Mg2NiO3 in Immm by LDA → volume 8.9 Å^3/atom
InAl3P3Bi in P3m1, at 1.5 GPa by r²SCAN+D3(BJ) → volume 23.6 Å^3/atom
Li$_{2}$MgTiSe$_{4}$ in I$\bar{4}$ by HSE06 → volume 24.9 Å^3/atom
TaWRu$_{4}$Ag$_{2}$ in C2/m by r²SCAN+SOC → volume 14.9 Å^3/atom
TlSiS$_{3}$ in P$\bar{3}$1m by rVV10 → volume 23.5 Å^3/atom
ScCo$_{2}$BSi in Fmm2 by BEEF-vdW → volume 11.8 Å^3/atom
In$_{3}$GaAs$_{3}$Bi in R3m by PET-OMat-S (machine-learned potential) → volume 30.6 Å^3/atom
In$_{2}$AlGaS$_{4}$ in I$\bar{4}$2m by PBEsol → volume 22.2 Å^3/atom
Ca$_{2}$Ni in I4/mcm by r2SCAN → volume 25.9 Å^3/atom
TiMo$_{5}$Ge$_{2}$ in P$\bar{4}$m2 by PBEsol → volume 14.8 Å^3/atom
LaGaSe$_{2}$ in Pmc2$_{1}$ by r2SCAN → volume 25.1 Å^3/atom
TiNiIn$_{5}$ in P4/mmm by PBEsol → volume 19.9 Å^3/atom
YLa in P$\bar{6}$m2 by r2SCAN → volume 35.6 Å^3/atom
CsSrI3 in Cmcm by HSE06 → volume 49.4 Å^3/atom
SnPbTi$_{2}$O$_{6}$ in I4mm by r2SCAN → volume 13.3 Å^3/atom
Ba$_{2}$ZnGa in P4/mmm by PET-OMat-S (machine-learned potential) → volume 35.0 Å^3/atom